Relaxed structures from a DFT study of Ti on Al's site next to Zr on Al's site in AlN (P63mc)

They can include metastable forms, forms that only their symmetry keeps from distorting, and reference structures, such as a clean host or a free molecule. Many lattices were held, and may come from another functional. Learned potentials proposed many of the starting structures, and made any amorphous part.

A supercell with the defect (78 Al, 80 N, 1 Ti and 1 Zr atoms, charge -1, net moment 1 μB), relaxed in HSE06:
160
Lattice="-12.4285 0 0 6.2142 -5.3817 9.9579 -1.5536 13.4542 0" pbc="T T T"
Al -6.205 1.796 0.007
Al -3.116 1.801 0.005
Al -12.477 1.899 0.039
Al -9.273 1.896 0.038
Al -7.735 4.515 0.007
Al -1.581 4.523 0.001
Al -9.306 7.153 0.003
Al -6.205 7.185 0.007
Al -3.128 7.165 0.002
Al -10.838 9.821 0
Al -7.758 9.86 0.004
Al -4.669 9.867 0.004
Al -9.263 12.549 0.01
Al -6.214 12.563 0.012
Al -3.165 12.552 0.009
N -10.875 -0.881 1.896
N -7.756 -0.896 1.905
N -4.661 -0.893 1.91
N -1.565 -0.895 1.904
N -9.29 1.822 1.931
N -6.205 1.795 1.906
N -3.115 1.797 1.905
N -0.032 1.826 1.932
N -10.877 4.488 1.897
N -7.755 4.495 1.908
N -4.66 4.485 1.901
N -1.564 4.499 1.901
N -9.317 7.169 1.902
N -6.209 7.181 1.914
N -3.113 7.174 1.902
N -0.002 7.179 1.89
N -10.871 9.859 1.894
N -7.758 9.862 1.914
N -4.669 9.865 1.913
N -1.558 9.86 1.892
Al -10.876 0.901 2.433
Al -7.762 0.899 2.495
Al -4.66 0.898 2.5
Al -1.559 0.899 2.494
Al -9.319 3.604 2.497
Al -6.211 3.586 2.491
Al -3.105 3.589 2.489
Al -0.007 3.607 2.501
Al -10.879 6.28 2.479
Al -7.763 6.282 2.499
Al -4.659 6.276 2.496
Al -1.554 6.287 2.486
Al -9.323 8.969 2.484
Al -6.212 8.965 2.527
Al -3.106 8.972 2.485
Al 0 8.975 2.482
Al -10.895 11.675 2.458
Al -7.766 11.661 2.497
Al -4.661 11.663 2.497
Al -1.534 11.675 2.457
N -9.318 -1.798 4.378
N -6.212 -1.79 4.389
N -3.108 -1.791 4.39
N -0.003 -1.801 4.377
N -7.765 0.898 4.393
N -4.659 0.893 4.399
N -1.555 0.894 4.392
N 1.55 0.904 4.369
N -9.331 3.592 4.387
N -6.213 3.58 4.385
N -3.097 3.578 4.383
N -0.002 3.598 4.397
N -7.776 6.27 4.393
N -4.65 6.265 4.391
N -1.547 6.276 4.379
N 1.545 6.277 4.375
N -9.33 8.967 4.373
N -3.099 8.966 4.373
N 0 8.968 4.382
N -6.213 8.95 4.459
Al 1.552 -0.893 4.947
Al -7.774 -0.898 4.975
Al -4.66 -0.903 4.989
Al -1.546 -0.9 4.975
Al -9.331 1.791 4.962
Al -6.215 1.788 4.985
Al -3.102 1.786 4.983
Al 0.005 1.794 4.963
Al -7.774 4.467 4.97
Al -4.652 4.463 4.97
Al -1.554 4.486 4.981
Al 1.551 4.489 4.98
Al -6.213 7.122 5.022
Al -9.336 7.178 4.961
Al -3.094 7.178 4.963
Al 0 7.177 4.974
Al -7.795 9.874 4.984
Al -4.633 9.874 4.985
Al -1.551 9.866 4.979
Al 1.551 9.867 4.978
N -9.361 7.175 6.845
N -3.068 7.172 6.846
N 0.016 -3.597 6.881
N 3.091 -3.594 6.881
N -6.337 -3.532 6.855
N -2.983 -3.532 6.856
N -7.786 -0.877 6.872
N -4.659 -0.906 6.889
N -1.533 -0.882 6.873
N 1.551 -0.902 6.862
N -6.214 1.786 6.883
N -3.096 1.772 6.88
N 0.005 1.797 6.87
N 3.091 1.782 6.866
N -7.796 4.42 6.852
N -4.63 4.418 6.852
N -1.551 4.477 6.882
N 1.549 4.483 6.88
N -6.213 6.955 6.905
N 0 7.172 6.871
Al -7.852 6.211 7.421
Al -4.576 6.209 7.422
Ti -6.213 8.975 7.446
Al -6.241 -1.773 7.479
Al -3.079 -1.774 7.481
Al 0.005 -1.803 7.459
Al 3.103 -1.797 7.457
Al -7.78 0.906 7.46
Al -4.659 0.892 7.471
Al -1.537 0.897 7.467
Al 1.548 0.885 7.457
Al -6.214 3.591 7.457
Al -3.09 3.558 7.476
Al 0.003 3.583 7.468
Al 3.087 3.562 7.469
Al -1.539 6.271 7.471
Al 1.54 6.275 7.471
Al -3.091 8.954 7.488
Al 0 8.964 7.468
Al 3.091 8.957 7.487
N -4.43 6.147 9.296
N 4.431 6.151 9.295
N -1.545 -4.481 9.394
N 1.555 -4.484 9.373
N 4.652 -4.477 9.393
N 0.007 -1.796 9.368
N 3.1 -1.788 9.366
N -6.26 -1.71 9.37
N -3.061 -1.711 9.374
N -4.659 0.906 9.37
N -1.528 0.909 9.37
N 1.544 0.885 9.365
N 4.644 0.923 9.364
N -3.074 3.543 9.374
N 3.07 3.55 9.37
N -6.214 3.596 9.361
N 0.004 3.585 9.369
N -1.511 6.272 9.371
N 1.512 6.276 9.37
N -4.661 -4.108 9.459
Zr -6.213 7.257 9.481
Al -6.217 1.799 9.947
Al -4.662 -0.894 9.951
Al 1.551 -0.901 9.956
Al 4.622 4.442 9.955

A supercell with the defect (78 Al, 80 N, 1 Ti and 1 Zr atoms, charge -1, net moment 3 μB), relaxed in HSE06:
160
Lattice="-12.4285 0 0 6.2142 -5.3817 9.9579 -1.5536 13.4542 0" pbc="T T T"
Al -12.429 1.805 0.007
Al -9.304 1.838 0.006
Al -3.132 7.142 0
Al -12.42 7.154 0
Al -9.314 7.162 0.003
Al -10.87 9.857 0.006
Al -7.772 9.866 0
Al -9.292 12.548 0.006
Al -6.234 12.561 0.002
N -1.773 -0.77 1.835
N -1.561 9.597 1.833
N -7.705 -0.893 1.903
N -4.694 -0.888 1.899
N -6.214 1.802 1.897
N -3.137 1.84 1.892
N -0.001 1.802 1.916
N -9.274 1.861 1.906
N -10.864 4.476 1.904
N -7.75 4.509 1.902
N -4.678 4.485 1.899
N -1.559 4.481 1.899
N -3.14 7.118 1.902
N 0.024 7.121 1.899
N -9.314 7.166 1.907
N -6.215 7.18 1.9
N -10.87 9.858 1.917
N -7.764 9.861 1.909
N -4.659 9.868 1.901
N -10.608 -0.737 2.057
Zr -1.495 11.688 2.099
Al -7.763 0.898 2.486
Al -4.665 0.904 2.482
Al -10.819 0.993 2.528
Al -1.593 0.953 2.489
Al -9.296 3.621 2.499
Al -6.219 3.586 2.49
Al -3.121 3.609 2.488
Al -0.002 3.598 2.49
Al -10.859 6.259 2.496
Al -7.757 6.289 2.502
Al -4.686 6.263 2.503
Al -1.557 6.27 2.482
Al -3.135 8.902 2.49
Al 0.024 8.905 2.49
Al -9.316 8.959 2.494
Al -6.212 8.966 2.495
Al -10.776 11.661 2.53
Al -7.754 11.657 2.501
Al -4.717 11.67 2.495
N -9.277 -1.809 4.427
N -6.201 -1.795 4.398
N -3.11 -1.793 4.389
N 0.009 -1.79 4.388
N -7.763 0.896 4.392
N -4.658 0.898 4.387
N -1.557 0.913 4.388
N 1.562 0.946 4.426
N -9.312 3.603 4.4
N -6.217 3.586 4.391
N -3.11 3.594 4.387
N -0.004 3.601 4.391
N -7.761 6.283 4.406
N -4.676 6.279 4.408
N -1.557 6.278 4.382
N 1.558 6.277 4.395
N -9.315 8.961 4.393
N -6.211 8.961 4.402
N -3.111 8.961 4.382
N 0.007 8.96 4.386
Al 1.563 -0.89 4.923
Al -7.749 -0.895 4.998
Al -4.654 -0.896 4.986
Al -1.536 -0.898 4.952
Al -9.307 1.805 4.991
Al -6.212 1.789 4.976
Al -3.109 1.798 4.981
Al -0.003 1.806 4.985
Al -7.762 4.489 4.994
Al -4.663 4.48 4.979
Al -1.559 4.489 4.98
Al 1.553 4.484 4.981
Al -9.32 7.173 4.991
Al -6.221 7.175 5.028
Al -3.108 7.175 4.977
Al -0.004 7.172 4.975
Al -7.767 9.867 4.978
Al -4.653 9.868 4.975
Al -1.551 9.879 4.953
Al 1.557 9.859 4.983
N -6.223 -3.58 6.864
N -3.097 -3.582 6.864
N -0.002 -3.592 6.866
N 3.099 -3.591 6.878
N -7.759 -0.894 6.892
N -4.657 -0.9 6.884
N -1.551 -0.89 6.863
N 1.559 -0.894 6.854
N -6.211 1.782 6.873
N -3.109 1.793 6.879
N -0.006 1.8 6.883
N 3.114 1.787 6.881
N -7.77 4.471 6.889
N -4.659 4.468 6.863
N -1.56 4.484 6.88
N 1.547 4.48 6.875
N -9.333 7.176 6.886
N -3.104 7.178 6.864
N -0.011 7.176 6.866
N -6.231 7.168 6.957
Al 0.006 -1.792 7.437
Al -6.211 -1.795 7.481
Al -3.095 -1.789 7.465
Al 3.102 -1.789 7.451
Al -7.765 0.897 7.476
Al -4.657 0.892 7.471
Al -1.553 0.896 7.464
Al 1.551 0.89 7.451
Al -6.205 3.576 7.458
Al -3.11 3.584 7.48
Al -0.006 3.589 7.474
Al 3.093 3.574 7.466
Al -7.811 6.253 7.533
Al -4.637 6.256 7.473
Al -1.559 6.279 7.47
Al 1.533 6.276 7.46
Al -6.216 9.007 7.475
Al -3.107 8.969 7.465
Al -0.007 8.969 7.461
Al 3.105 8.98 7.456
N 4.647 -4.448 9.343
N -4.645 -4.303 9.325
N 3.057 3.524 9.348
N -6.192 3.552 9.343
N -4.513 6.198 9.321
N 1.487 6.271 9.342
N -1.552 -4.484 9.37
N 1.548 -4.481 9.365
N -6.226 -1.771 9.378
N -3.081 -1.757 9.362
N -0.001 -1.796 9.352
N 3.098 -1.781 9.357
N -4.652 0.887 9.368
N -1.546 0.901 9.364
N 1.535 0.88 9.355
N 4.656 0.898 9.375
N -3.098 3.561 9.379
N -0.007 3.586 9.372
N 4.434 6.141 9.411
N -1.538 6.273 9.361
Al 3.095 -3.57 9.949
Al 1.542 -0.902 9.95
Al 4.64 4.367 9.911
Al 1.55 4.486 9.948
Ti -6.211 7.183 9.933
Al 3.007 7.215 9.911
Al -0.004 -3.584 9.953
Al -4.654 -0.905 9.956
Al -1.538 -0.883 9.954
Al 4.652 -0.895 9.955
Al 0 1.796 9.952
